Calculated properties

## AlN (0001) face with adsorbed fluorine (F/top-layer Al atomic ratio = 0.75), surface Al atom (bonded to F and 3 N; 1.7 Å below the adsorbate-free surface's top heavy atom; one of 2 alike) beside reacted InMe3 (split into C2H6In (on Al and F) and CH3 (on Al)), surface coverage 1.00 nm⁻²
r²SCAN ΔSCF on r²SCAN+rVV10 geometries results
remark: its lab check passed, but had no case like this; the slab has an unscreened polarization field; the slab's own field lowers the top's lines by roughly 0.55 eV against the substrate's; its calibration, in a metal, may not carry over; other products may be lower
Al 2p3/2 binding energy (referenced to the vacuum level of the adsorbate-free surface, calibrated to one measured line): 79.53 eV

## rhodium aluminide (space group Pm-3m, #221), tin diffusing by the vacancy mechanism, Al-substitutional, in a pair with V_Al, rich limits at Δμ_i = 0 or zero vacancy formation energy, whichever is reached first, without other compounds
PBEsol on r²SCAN geometries results
remark: the same calculation in r2SCAN missed its lab check; diffusion in real samples may be far faster
E_a for diffusion, equilibrium c_v, Rh-rich: 1.89 eV
E_a for diffusion, equilibrium c_v, Al-rich: 3.82 eV

## zinc-blende AlAs (space group F-43m), Si on Al's site next to a vacancy of As, in its lowest form at each charge
r²SCAN results
remark: the pair may not be bound; not checked against measurements
defect relaxation volume in charge state +2 at E_F = E_VBM: -0.5 Å³
defect relaxation volume in charge state +2 at E_F = E_CBM: -6.8 Å³
∂E^f/∂ε_biax, (001) plane, tensile ε > 0, q = +2, E_F = VBM: 3 meV/%
minimum ∂E_form/∂ε over orientations, uniaxial tension along [110] with lateral relaxation, charge state +2, Fermi level at E_v: 0 meV/%
max. dE_f/dε over orientations (uniaxial stress ∥ [110], tensile ε > 0, q = +2, E_F = E_VBM): 2 meV/%

## wurtzite gallium mononitride (space group P63mc, #186), Li_Ga center, charge -2, C3v symmetry, local vibrational mode: the 2nd highest of 7, mostly of atoms other than the defect's Li
r²SCAN results
remark: may lie within the host's longitudinal optical band
harmonic vibrational wavenumber: 750 cm⁻¹

## H-covered 4H-SiC(0001) with one adatom bound to each topmost Si, etch step (*C)3Si• + XeF2(g) → (*C)3SiF + XeF(g) (the dangling bond taking F from XeF2), in-plane cell area of 0.98 nm²
HSE06-D3(BJ)//r²SCAN+rVV10 results
remark: not checked against measurements; on the hexagonally stacked one of this polytype's two terraces
reaction energy ΔE_r (free reactants → free products): -4.16 eV
ΔE_rxn from isolated reactants to adsorbed products (before desorption): -4.35 eV
E_des of the gaseous product: 0.19 eV

## the second transition state in the aqueous cleavage of the Si-N bond of SiF3-N(SiH3)2 (a cluster model of silicon nitride) by H3PO4, 4 further explicit waters, etchant at 1 mol/L, associative path; at this point: H transfer
ωB97M-V/SMD//B3LYP-D4 results
Si-N WBO (bond to leaving group): 0.61
intrinsic atomic orbital partial charge on the central silicon atom: 1.97 e
charge of the departing N atom in the intrinsic atomic orbital basis: -1.21 e

## solid Gd(C13H32N3Si2)(hmds)2 (C13H32N3Si2 has SMILES CC(C)N=C([N-]C(C)C)N([Si](C)(C)C)[Si](C)(C)C), molecular crystal, space group P21/c, Z = 4 in the primitive cell, hypothetical structure based on the Ce analogue
rev-vdW-DF2 results
ρ_calc: 1.285 g cm⁻³
lattice repeat distance along the unique axis: 17.610 Å

## intermediate on the gas-phase reaction path from WF6 + Si(NH2)(OSiH3)3 to W(NH2)F5 + SiF(OSiH3)3, singlet, with both the old and the new bonds; second reactant: a molecular model of an amino group on oxide; surface modeled: silicon oxynitride
r²SCAN-D4//ωB97X-D3(BJ) results
remark: not checked against measurements
ΔH(298 K) relative to separated reactants: 27.2 kJ mol⁻¹

## the fcc Rh(111) / 7 atomic planes of N-terminated rock-salt TaN(111) / fcc Rh(111) junction, listed from the bottom up, matched at 4:3:4 surface cells, strained by up to 0.1%, each crystal's close-packed rows turned from the last one's by 30° then 30°, the two leads aligned
r²SCAN + Landauer transport results
remark: this method missed its lab check on sharp joins of pure metals; an idealized interface; sensitive to the Fermi level; a layer is distorted or partly rebuilt; it has moments that may be an artifact
RA product: 17.6 fΩ m²
mean electron reflection probability: 97.5 %
areal Landauer conductance: 0.05530 ×10¹⁵ S/m²

## thermal ALD of Ni2Al3 on Al-terminated Ni2Al3(10-11) from NiCp(NO), then AlCl3, then H2, doses: 10 Pa for 2 s then 100 Pa for 10 s then 100 Pa for 10 s, with 5 s purges
a mean-field microkinetic model on RPBE//rev-vdW-DF2 (worse than guessing on published processes) results
remark: this model missed its lab check; growth from the precursor alone may be false; the model has no sink for the precursor's carbon, so any that stays limits growth; saturation is unsure, as dense layers rebuild the surface; no growth of Ni2Al3, with solid C favoured; that may be false, as this functional puts deposition too far uphill
net Al GPC at 300 °C: -0.023 atoms/nm²
net Ni GPC at 300 °C: -0.015 atoms/nm²

## addition channel of the gas-phase WOF4 + Si2H6 reaction leading to W(SiH3O)(SiH3)F4
transition-state theory with Eckart tunneling on ωB97M-V//ωB97X-D3(BJ) (ωB97X-V for some structures) results
remark: not checked against measurements; may be far slower at low pressure
decadic logarithm of the fraction of reactive collisions in the infinite-pressure limit at 100 °C: -27.5
decadic logarithm of the fraction of reactive collisions in the infinite-pressure limit at 200 °C: -22.7
decadic logarithm of the fraction of reactive collisions in the infinite-pressure limit at 300 °C: -19.6
decadic logarithm of the fraction of reactive collisions in the infinite-pressure limit at 400 °C: -17.4

## 1L GaInS3 (α-In2Se3 prototype, bottom→top S-Ga-S-In-S), polar form with its fourfold metal at the bottom, uniform polarization reversal at fixed lattice, starting from fourfold metal below and sixfold above, s = path length over all atoms
r²SCAN+rVV10 results
remark: not checked against measurements
ΔV at s = 0.32 Å (vacuum above minus vacuum below): -1.73 V
ΔV at s = 0.65 Å (vacuum above minus vacuum below): -1.65 V
ΔV at s = 0.98 Å (vacuum above minus vacuum below): -1.53 V
ΔV at s = 1.31 Å (vacuum above minus vacuum below): -1.36 V
ΔV at s = 1.64 Å (vacuum above minus vacuum below): -1.12 V
ΔV at s = 1.95 Å (vacuum above minus vacuum below): -0.84 V

## hydrogen transfer to the surface (CH3CH(CH2)CH3* → CH3C(CH2)CH3* + H*) on θ-CuAl2(001) with Al termination and an initial N adatom density of 8.2 nm⁻², A = 1.46 nm²
rev-vdW-DF2 results
remark: this method missed its lab check on clean surfaces' barriers; the surface itself rearranges; the layer rearranges into a higher form than its reference, and a lower one may exist; the layer has a lower arrangement that the search missed; the search may have missed a lower arrangement of the layer; may include a further rebuilding of the surface
E_TS − E_IS, with the adsorbed reactant as initial state: 0.91 eV

## Mg_6 cluster adsorbed on Rh(111), lowest-lying isomer found, unreacted with the support
GGA-PBEsol results
remark: the same calculation in r2SCAN+rVV10 missed its lab check; a larger cell may hold a lower, longer shape
cluster binding energy per atom vs. separated adatoms on the surface (positive = bound): -0.08 eV
ΔE for detaching one adatom to infinite separation on the surface: -0.11 eV
E_form per atom (vs. bulk metal): -0.94 eV
mean adsorption energy per atom relative to free atoms (positive = exothermic): 2.65 eV
fragmentation energy, N → 4 + 2 atoms, both fragments adsorbed: -0.10 eV
fragmentation energy, N → 3 + 3 atoms, both fragments adsorbed: -0.21 eV

## substrate-free HfO2 film 5 cation layers thick, cut parallel to the (111) plane of the cubic Fm-3m crystal, 2 H2O adsorbed on each surface per 44 Å² cell
r²SCAN+rVV10 results
remark: not checked against measurements; the film left that phase as it relaxed, and what it became depends on the search; sensitive to the arrangement of H; the k-mesh can miss a band edge
ionization energy of the surface with the higher vacuum level: 6.90 eV
ionization potential (IP) at the face with the lower vacuum level: 5.97 eV
electron affinity of the surface with the higher vacuum level: 2.86 eV
EA (lower-vacuum-level face): 1.93 eV
calculated energy band gap (counting any surface states): 4.04 eV

## MoP (space group P-6m2), Ga migration by the vacancy mechanism, on P's site, paired with a vacancy of P
optB86b-vdW on r²SCAN geometries results
remark: the same calculation in r2SCAN missed its lab check
activation energy of diffusion at a fixed vacancy concentration: 1.92 eV

## non-crystalline In–Ga–Zn oxide with [In]:[Ga]:[Zn] = 3:2:1, Zn atom (neighbours O at 1.92, 2.00, 2.01 and 2.05 Å; nearest metal Ga at 2.99 Å; 2.05 Å from the defect) at an O vacancy with one H 3.4 Å away (charge 0; as H on metal; the missing O was bonded to 1 Ga and 3 Zn; the metals nearest to the vacant site are Zn at 1.7 Å, Ga at 1.8 Å, Zn at 2.0 Å, In at 3.2 Å and Ga at 3.5 Å)
LAK on r²SCAN geometries results
remark: a learned potential made the glass; this form is never the stable one in HSE06
spin-up minus spin-down s-electron count in the atomic PAW sphere: -0.003 electrons
on-site p spin magnetisation within the PAW radius: -0.002 electrons
spin-up minus spin-down d occupation in the atom's PAW sphere: 0.006 electrons

## non-crystalline In–Ga–Zn oxide with [In]:[Ga]:[Zn] = 4:1:1, O atom (bonded to 3 In and 1 Zn; 3.43 Å from the defect) at an O vacancy holding one H (charge +1; as H on metal; the missing O was bonded to 3 In; nearest metals In at 2.1 Å, In at 2.2 Å, In at 2.2 Å, In at 3.0 Å and In at 3.5 Å)
r²SCAN results
remark: such values missed their lab check; a learned potential made the glass
¹⁷O quadrupolar coupling constant C_Q: -3.03 MHz
quadrupolar asymmetry: 0.81

## Ru(C2H5)Cp(CO)2* → Ru(CH3CH)Cp(CO)2* + H* on Ru(0001) with 7.5 co-adsorbed NH per nm², A = 1.59 nm²
rev-vdW-DF2 results
remark: this method missed its lab check on clean surfaces' barriers; the layer has a lower arrangement that the search missed; only an estimate, as no saddle converged
E_TS − E_IS, with the adsorbed reactant as initial state: 0.63 eV
TS energy vs. gas-phase reactant: -1.36 eV
coverage-induced shift of the transition-state energy from its clean-surface value, both relative to the gas phase: 1.17 eV

## HCl-assisted H2O2 oxidation of the Si–H bond in Si(SiH3)2(OH)-H in water (Si cluster model), 3 more explicit waters, c(etchant) = 1 mol/L, etchant preassembled, oxidation in multiple steps
ωB97M-V/SMD//B3LYP-D4 results
remark: this method missed its lab check
G(product complex) − G(separated reactants) at 25 °C: -428.6 kJ mol⁻¹

## Mo(110)-(2×1)-O, 0.5 ML O in threefold hollow sites, one impact of a neutral 50 eV Ar atom, θ = 0° from the surface normal, impact parameter b = 0.72 Å (O, height 1.1 Å) and 0.97 Å (Mo, depth 0.1 Å), T_slab = 0 K, depth = 0 at the topmost host atom, negative above
r²SCAN molecular dynamics results
remark: one trajectory, not a mean
instantaneous separation r between the projectile and its nearest neighbour at 41.2 fs: 2.34 Å
instantaneous separation r between the projectile and its nearest neighbour at 52.5 fs: 2.31 Å
instantaneous separation r between the projectile and its nearest neighbour at 63 fs: 2.56 Å
instantaneous separation r between the projectile and its nearest neighbour at 85.4 fs: 3.27 Å
instantaneous separation r between the projectile and its nearest neighbour at 96.5 fs: 3.78 Å

## InP (space group F-43m), P vacancy at the In core of the Lomer edge dislocation, Burgers vector 1/2⟨110⟩, line along ⟨110⟩, glide plane (001), core structure: 5/7 ring, one defect per 16.7 Å of line
r²SCAN results
remark: not checked against measurements; the crystal between the cell's cores is strongly sheared
(+1/-1) transition level above the bulk valence band maximum for the defect in bulk material: 0.76 eV

## orthorhombic Hf0.5Zr0.5O2(100) on amorphous SiO2, interstitial H (charge +1; 2.1 Å into the amorphous SiO2 from the interface; nearest its centre are H at 0.0 Å, O at 1.0 Å and O at 2.1 Å) in a stack
PBEsol on HSE06 geometries results
remark: atoms' shifts narrowly missed their lab check; one small model of the interface; the alloy is an ordered stand-in
defect-induced initial-state Si 2p binding-energy shift for one atom 3.0 Å from the defect center (higher-valued of 2 site types at that distance): 0.41 eV
defect-induced initial-state O 1s CLS of a single atom at 3.0 Å from the centre of the defect: 0.43 eV
defect-induced initial-state O 1s CLS of a single atom at 3.3 Å from the centre of the defect: 0.20 eV
defect-induced initial-state Si 2p CLS of a single atom at 3.3 Å from the centre of the defect: 0.38 eV
defect-induced initial-state O 1s CLS of a single atom at 3.4 Å from the centre of the defect: 0.17 eV
defect-induced initial-state O 1s binding-energy shift for one atom 3.5 Å from the defect center (lower-valued of 2 site types at that distance): 0.17 eV

## hafnium zirconate (space group Pc, #7), nearest-neighbor V_O–Ga_Hf pair, O site, 2 Hf + 1 Zr neighbours at a mean 2.11 Å, net moment 1 μB at charge 0 and 0 μB at charge -1
r²SCAN results
remark: one charge is never the lowest (negative U)
mass-weighted lattice relaxation ΔQ between the 0 and -1 charge states: 6.84 amu^½ Å
max. atomic displacement, 0/-1: 0.77 Å

## β2(2×4) InAs (001) slab with an otherwise bare surface, reaction H2(g) + Cl* → H* + HCl(g) (exchange with a surface group; the molecule's H atom bonds to the surface group's Cl atom, and the rest of the molecule stays on the surface) at a surface In atom at the trench's edge, neighbouring As site occupied by H, cell area 2.96 nm²
rev-vdW-DF2//r²SCAN+rVV10 results
remark: not checked against measurements
ΔE‡ (from the adsorbed state): 1.03 eV
transition state energy with respect to the isolated reactants: 0.97 eV
barrier for the back reaction of the adsorbed products: 0.03 eV
overall activation energy, largest rise from any state to a later one, with desorption included: 1.28 eV

## a shorted capacitor of wurtzite Al0.67Sc0.33N (0001) between Pt(111) electrodes, 8 cation planes thick, ordered alloy with zigzag chains of the rarer cation, fcc Pt strained to fit the film, abrupt single-domain model, with Ru in place of the metal of the electrode's first plane at its top interface, polarized toward the top interface
r²SCAN+rVV10 results
remark: the same calculation in HSE06 missed its lab check
n-type Schottky barrier with polarisation pointing away from the interface: 1.82 eV
n-type Schottky barrier with polarisation pointing towards the interface: 1.85 eV
φ_Bp at the interface where P points from the electrode into the film: 1.47 eV
hole injection barrier at the electrode to which the polarization points: 1.44 eV

## substitutional fluorine impurity (F_O) in low-density (5.24 g cm⁻³) amorphous InGaZnO4, O site originally coordinated by Ga (1.87 Å) and two In (2.11 and 2.15 Å)
DD-PBE0 results
remark: a learned potential made the glass; not checked against measurements; one site in one model; it settled at another place or with other bonds
Fermi level, counted upwards from the conduction band minimum, at which the ion takes two electrons and parts into a neutral O vacancy and a distant ion (charge +1): -0.35 eV

## polar orthorhombic (Pca21) ZrO2, (101) film at -1% biaxial strain, uniform polarization reversal through the tetragonal structure
DFT-LDA results
remark: not checked against measurements
ferroelectric switching barrier: 42.8 meV per formula unit
spontaneous polarisation along c, taken as half the switched charge: 58.8 μC/cm²

## amorphous In-Ga-Zn oxide (In:Ga:Zn = 1:2:1), Zn atom (with a share of the trapped electrons; neighbours O at 1.94, 2.01 and 2.02 Å; nearest metal Ga at 2.44 Å; 1.58 Å from the defect) at an O vacancy holding one H (charge -1; as H on metal; the missing O was bonded to 2 In and 1 Ga; nearest metals Zn at 1.6 Å, Ga at 1.7 Å, In at 2.3 Å, In at 2.5 Å and In at 3.7 Å)
HSE06 ΔSCF on r²SCAN geometries results
remark: not checked against measurements; a learned potential made the glass; metals trap two of the electrons, and in HSE06 such forms are almost never as stable as charge +1; without the cell's charged background, about 0.2 eV higher per unit of positive charge
XPS chemical shift ΔE_b of the Zn 2p level relative to its mean in the defect-free film: -0.37 eV

## A-lanthanum sesquioxide, nearest-neighbor N_O–F_O pair, charge 0, on the O site with 6 La at 2.73 Å and the O site with 4 La at 2.37 to 2.45 Å, atom: N with 4 La at 2.33 to 2.41 Å and 3 O at 2.97 to 2.99 Å, part of the defect
r²SCAN results
QTAIM atomic charge of N in the ground state: -1.71 e

## the reaction WOF4(g) + CH3OH(g) → W(s) + CO2(g) + 4 HF(g)
optB88-vdW//rev-vdW-DF2 results
remark: this method missed its lab check, putting depositions too far uphill
E_elec(products) − E_elec(reactants): 3.23 eV
thermodynamic driving force as ΔG of reaction at 200 °C, each gas at 1 bar: 1.27 eV
thermodynamic driving force as ΔG of reaction at 300 °C, each gas at 1 bar: 0.89 eV
thermodynamic driving force as ΔG of reaction at 400 °C, each gas at 1 bar: 0.50 eV

## bixbyite diindium trioxide (space group Ia-3, #206), nearest-neighbor O_i–W_In pair, charge +1, C1 symmetry, local vibrational mode: the 5th highest of 5, mostly of atoms other than the defect's O
r²SCAN results
remark: may lie within the host's longitudinal optical band
mode kinetic energy fraction on O at 2.51 Å from the defect's O: 0.23
mode KE fraction on one nearby O: 0.19
kinetic energy distribution (KED) fraction for the O atom in the defect: 0.08
mode kinetic energy fraction on O at 2.31 Å from the defect's O: 0.07
mode kinetic energy fraction on O at 2.59 Å from the defect's O: 0.02